DFT results

| crystal | case | theory | remark | result |
|---|---|---|---|---|
| hydroxylated monoclinic HfO₂(-111) surface (2.3 terminal OH/nm², 2.3 bridging OH/nm²) | surface Hf atom (bonded to 6 O, and to N of the adsorbate; 1.5 Å below the adsorbate-free surface's top heavy atom) beside intact adsorbed SiMe2(NMe2)2, areal coverage of 0.76 per square nanometer | r2SCAN on r2SCAN+rVV10 geometries | - | initial-state Bader charge of Hf (no core hole) 2.66 e; q_Bader(Hf) with the core hole (hole charge included) 2.77 e |
| sapphire (aluminium oxide) | O vacancy next to a H interstitial (V_O–Hᵢ), charge -1, atom: O with 3 Al at 1.79 to 1.89 Å, 3.9 Å from the defect | r2SCAN ΔSCF | such values missed their lab check | O 1s core-electron binding energy shift (ΔCEBE) relative to the pristine lattice -1.10 eV; O 1s initial-state CLS vs. defect-free bulk -1.11 eV; ΔEB(O 1s) due to final-state effects (vs. the pristine host) 0.01 eV |
| hexagonal wurtzite AlN | (0001) film, biaxial strain ε = -1%, lowest-lying unconstrained +P to −P path found, 48 f.u. | LDA | not checked against measurements | barrier height for polarization switching 103.2 meV per formula unit |
| alpha-gallium(III) nitride | B-on-Ga substitution next to a Zn-on-Ga substitution (B_Ga–Zn_Ga), charge -1, C1 symmetry, local vibrational mode: the 2nd highest of 8 | HSE06 at r2SCAN's lattice | may lie within the host's longitudinal optical band | harmonic wavenumber 774 cm-1 |
| cerium-doped HfO₂ in the polar Pca2_1 phase, Ce on 6.25% of cation sites | fully relaxed at zero stress, one Hf₃₀Ce₂O₆₄ special quasirandom structure, uniform switching path that exchanges the polar and spacer layers | r2SCAN | not checked against measurements | energy of the polarization-reversed state with respect to the starting state, for a fixed dopant arrangement 0.0 meV per formula unit; half the switched polarization along c 49.6 μC/cm2 |
| a-SiO₂ (4.1 OH/nm²) | bis(cyclopentadienyl)dimethylhafnium adsorbed on a full inhibitor layer of butylphosphonic acid (bound by BuPO3H2 + OH* → PC4H10O3* + H2O; 3.4 per nm²), 1.45 nm² surface unit cell | r2SCAN+rVV10 | not checked against measurements; one patch of a glass that a learned potential made; the slab has a lower form | energy of molecular adsorption, with negative values meaning bound -0.83 eV |
| amorphous InGaZnO4 | O atom (bonded to 1 In, 1 Ga and 2 Zn; 3.94 Å from the defect) at an O vacancy (charge 0; the missing O was bonded to 1 In, 1 Ga and 1 Zn; nearest metals In at 1.6 Å, Ga at 1.6 Å, Zn at 2.7 Å, Zn at 3.1 Å and Ga at 3.4 Å) | r2SCAN | not checked against measurements; a learned potential made the glass; with the core hole its sign may differ | initial-state contribution to the O 1s binding energy shift from the average over O atoms in the defect-free film 0.06 eV; O 1s binding energy shift without final-state effects, relative to the same atom in the absence of the defect -0.15 eV |
| otherwise H-covered Si(001)-2×1 | reaction SiH2Cl2(g) → SiHCl2* + H* (dissociative adsorption) at the two atoms of one dimer (bare Si and bare Si), 2.36 nm² cell | transition-state theory on rev-vdW-DF2//r2SCAN+rVV10 | r2SCAN+rVV10 missed its lab check on barriers | log₁₀ of the first-order rate constant for reaction from the adsorbed state, in s⁻¹, at 800 °C 11.3; log₁₀ of the first-order rate constant for reaction from the adsorbed state, in s⁻¹, at 1000 °C 11.4 |
| clean Si(001)-2×1 | reaction SiH3Cl(g) → SiH2Cl* + H* (dissociative adsorption; SiH2Cl goes to the Ge atom and H to the Si atom) at neighbouring atoms of two dimers in one row (bare Si and bare Ge), 2.36 nm² cell | transition-state theory on rev-vdW-DF2//r2SCAN+rVV10 | r2SCAN+rVV10 missed its lab check on barriers; a state with two lone dangling bonds may have a lower, spin-polarized form | log₁₀ of the first-order rate constant for reaction from the adsorbed state, in s⁻¹, at 800 °C 9.5; log₁₀ of the first-order rate constant for reaction from the adsorbed state, in s⁻¹, at 1000 °C 9.8 |
| amorphous In-Ga oxide (In:Ga = 1:1) | O atom (bonded to 4 In; 3.56 Å from the defect) at an O vacancy (charge +2; the missing O was bonded to 2 In and 1 Ga; nearest metals In at 2.1 Å, In at 2.4 Å, Ga at 2.6 Å, Ga at 3.6 Å and In at 3.7 Å) | LAK on r2SCAN geometries | such values missed their lab check; a learned potential made the glass; includes a lasting rearrangement of the glass | C_Q(¹⁷O) -2.69 MHz |
| O vacancy with 2 added H near the a-SiO₂/a-InGaZnO₄ interface (model 2) | 0.5 Å from interface 2 on the amorphous InGaZnO₄ side | TASK | one site in one model; the passivant doesn't stay bonded at the defect; a nearby site is lower; a lower state of another sort isn't counted; includes a wider rearrangement of the stack; an unsure charge correction; the same calculation in HSE06 missed its lab check | defect level (+4/+2) above EV of a-InGaZnO₄ 1.33 eV |
| *CH₂C(CH)C(CH₂)O → *CH₂C(C)C(CH₂)O + *H over Ru(10-11) | - | harmonic transition-state theory on rev-vdW-DF2 | this method missed its lab check on barriers | 200 °C forward rate constant, log10(k/s⁻¹) 9.3; 300 °C forward rate constant, log10(k/s⁻¹) 10.0; 400 °C forward rate constant, log10(k/s⁻¹) 10.6; log10(k_rev/s⁻¹) at 300 °C, per site at unit coverages 4.6 |